- SnGeSi₁₀ (Cm, No. 8), +2.4% equibiaxial strain in (001), other strain components zero: GFN1-xTB (tight binding) calculated band-gap energy 0.41 eV
- Ru₇Ir₃ (P3m1, No. 156): PBEsol lattice constant a 2.700 angstrom, unit cell dimension c 21.42 angstrom, D_calc 15.77 g/cm³, average distance from each atom to its closest neighbor 2.630 angstrom
- cubic perovskite BaSnO₃, (111) biaxial strain, ε = -1.5%: r2SCAN elastic strain energy 7.258 meV per atom, mean in-plane stress σ_∥ (positive = tensile) -5.243 GPa
- Nb₃WS₄Se₄, free-standing 2D crystal, uniaxial strain ε_yy = +3%, y in-plane and ⊥ shortest lattice vector: LDA average distance from each atom to its closest neighbor 2.456 angstrom, geometric thickness (center to center of the outermost atoms) 3.292 angstrom, shortest S–neighbor distance in the first coordination shell 2.397 angstrom, distance from sulfur to the furthest atom in its first coordination sphere 2.464 angstrom, in-plane transverse strain -0.798 %
- Al₄AsSb₃ (Cm, No. 8), +1.5% equibiaxial strain in (010), other strain components zero: PBE harmonic average of the effective mass of holes over crystal directions 0.154 mₑ, elastic strain energy 5.137 meV per atom, mean in-plane stress σ_∥ (positive = tensile) 1.832 GPa
- Zr₃Si₃N₈ (R3̄m, No. 166): PBEsol D_calc 5.144 g/cm³, average distance from each atom to its closest neighbor 1.971 angstrom, lattice constant a 5.879 angstrom, unit cell dimension c 15.21 angstrom, mean bond length between the Si site and its 6 nearest neighbours 1.949 angstrom
- In4GaP3Sb2 (R3m), +0.75% biaxial strain in the (0001) plane: PBEsol lattice constant a 4.303 angstrom, unit cell dimension c 52.64 angstrom, D_calc 5.107 g/cm³, average distance from each atom to its closest neighbor 2.581 angstrom, shortest Sb–neighbor distance in the first coordination shell 2.644 angstrom, distance from antimony to the furthest atom in its first coordination sphere 2.812 angstrom
- CdAlGaS4 (P2): HSE06@PBE (remark: doubtful: the step to a band edge, which was taken from another method's bands, may not hold here) calculated band-gap energy 3.41 eV